Computed values

According to rSCAN, KLiPdCl6 [P312] has a hole mass (harmonic mean over directions) of 4.408 m_e. At the r2SCAN level, Ag2ZnSiS4 [Pmn21] shows a hole mass (harmonic mean over directions) of 1.031 m_e. According to LDA, Ga3AlS4I4 [Cm, no. 8] has a hole mass (harmonic mean over directions) of 0.791 m_e. At the PBEsol level, WMoMg2N4 [C2/m, no. 12] shows a hole mass (harmonic mean over directions) of 0.396 m_e and an energy of mixing from MgMoN2 and MgWN2 in the P63/mmc structure of -3.223 meV/atom. At the rev-vdW-DF2 level, Ti2SeS5 [Pm] (remark: doubtful: the gap is so narrow that the bands may be inverted) shows a hole mass (harmonic mean over directions) of 0.535 m_e. According to optPBE-vdW, GaBiO3 [R-3, no. 148] has a hole mass (harmonic mean over directions) of 1.861 m_e. According to LDA, Ag2SeS3 [Cc, no. 9] has a hole mass (harmonic mean over directions) of 0.795 m_e. According to rMS-RPBEl, BaAg2SiSe2Te2 [Fmm2] has a hole mass (harmonic mean over directions) of 0.402 m_e. At the rVV10 level, CdAt2 [R-3m, no. 166] shows a hole mass (harmonic mean over directions) of 1.442 m_e, a shear modulus (Hill average) of 8.28 GPa, a Young's modulus (Hill average) of 21.90 GPa, an elastic constant C11 of 38.81 GPa and an elastic constant C12 of 16.75 GPa. According to r2SCAN+D4, an ultrathin sheet of GaCl [C2/m, no. 12] (2 layers) has a hole mass (harmonic mean over directions) of 0.115 m_e. According to PBEsol, Ag6RbCsTeS3 [Cm, no. 8] has a hole mass (harmonic mean over directions) of 0.541 m_e, a shear modulus (Hill average) of 6.71 GPa, a Young's modulus (Hill average) of 17.16 GPa, a highest zone-centre vibration of the computed cell of 356.4 cm⁻¹, an energy of mixing from CsRbAg6Te4 and CsRbAg6S4 in the C2/m structure of 1.031 meV/atom and a Poisson's ratio (Hill average) of 0.279. At the rVV10 level, an ultrathin sheet of Mo2SSeTe2 [Cm, no. 8] (4 layers) shows a hole mass (harmonic mean over directions) of 1.595 m_e. At the PBEsol level, LuLaO3 [P6_3/mmc, no. 194] shows a hole mass (harmonic mean over directions) of 2.578 m_e, a shear modulus (Hill average) of 60.18 GPa, a Young's modulus (Hill average) of 157.8 GPa, an elastic constant C11 of 230.0 GPa and an elastic constant C12 of 123.5 GPa. At the PBEsol level, SnSr3Ba2S6 [C2, no. 5] (remark: doubtful) shows a hole mass (harmonic mean over directions) of 2.105 m_e. At the optPBE-vdW level, an ultrathin sheet of MnCa2Br6 [C2/m, no. 12] (2 layers) (remark: doubtful) shows a hole mass (harmonic mean over directions) of 1.072 m_e. According to r2SCAN, Al4InP4As [Imm2, no. 44] (remark: doubtful) has a hole mass (harmonic mean over directions) of 0.368 m_e. According to BLYP, NaAg3ZrSe4 [P-43m] has a hole mass (harmonic mean over directions) of 0.740 m_e, a shear modulus (Hill average) of 10.76 GPa, a Young's modulus (Hill average) of 28.00 GPa, an elastic constant C11 of 41.90 GPa, an elastic constant C12 of 14.36 GPa and an elastic constant C44 of 9.11 GPa. According to LDA, an ultrathin sheet of Ga3In3S2Te4 [Cm, no. 8] (3 layers) has a hole mass (harmonic mean over directions) of 1.582 m_e. According to PBEsol, Rb2Cd2SSe2 [C2/m] (remark: doubtful) has a hole mass (harmonic mean over directions) of 0.583 m_e. According to r2SCAN+D3(BJ), As4O2Se3S [Cm, no. 8] has a hole mass (harmonic mean over directions) of 0.660 m_e. At the r2SCAN level, CdGa2SiAs4 [I-42m] shows a hole mass (harmonic mean over directions) of 0.126 m_e, a shear modulus (Hill average) of 40.97 GPa, a Young's modulus (Hill average) of 102.9 GPa, an elastic constant C11 of 109.0 GPa, an elastic constant C12 of 49.92 GPa and an elastic constant C13 of 52.28 GPa. At the LDA level, a sheet of ZrTeS4 [C2/m] (3 layers) shows a hole mass (harmonic mean over directions) of 0.201 m_e. According to PBEsol, Sc5AgSeS7 [R3m] has a hole mass (harmonic mean over directions) of 0.795 m_e and an energy of mixing from Sc5AgS8 and Sc5AgSe8 in the F-43m structure of 1.564 meV/atom. According to TASK, KNa3H4S4 [P1] (remark: doubtful) has a hole mass (harmonic mean over directions) of 2.828 m_e. At the r2SCAN level, NbTaRb6Se6Te2 [Cm, no. 8] shows a hole mass (harmonic mean over directions) of 1.286 m_e and an energy of mixing from Rb3NbSe3Te and Rb3TaSe3Te in the Cmc21 structure of 0.006 meV/atom. According to BEEF-vdW, SnCa6SiNF [F-43m, no. 216] (remark: doubtful: the gap is so narrow that the bands may be inverted) has a hole mass (harmonic mean over directions) of 0.078 m_e. According to HSE06+D3(BJ), an ultrathin sheet of HfTeSe4 [P2/m, no. 10] (4 layers) (remark: doubtful) has a hole mass (harmonic mean over directions) of 0.146 m_e. At the r2SCAN+D4 level, K2HSBr [P2_1/m, no. 11] shows a hole mass (harmonic mean over directions) of 1.946 m_e. According to LDA (VWN), a sheet of AcFBrI [R3m] (3 layers) has a hole mass (harmonic mean over directions) of 0.691 m_e. According to r2SCAN, Cs4Rb4ZnHgBi4 [C2/m] (remark: doubtful) has a hole mass (harmonic mean over directions) of 1.268 m_e. According to LDA, TlLi2AsI6 [R-3, no. 148] has a hole mass (harmonic mean over directions) of 0.730 m_e. At the optPBE-vdW level, an ultrathin sheet of MoCu2Se4 [I-42m, no. 121] (1 layer) shows a hole mass (harmonic mean over directions) of 0.445 m_e.